crystal, case, method, remark, zero-point correction to the solution energy at the most stable site (from He gas) [eV], zero-point shift in the diffusion activation energy [eV]
an extra He atom in amorphous Ti35Si22N43, mean over cells, r²SCAN, "not checked against measurements; the glass itself settled at a site, which makes this unsure; a most stable site has a host atom moved to another place, and a lower one may have been missed; leaves out a cell whose lowest site has an imaginary mode; a learned potential made the glass", 0.06, 0.03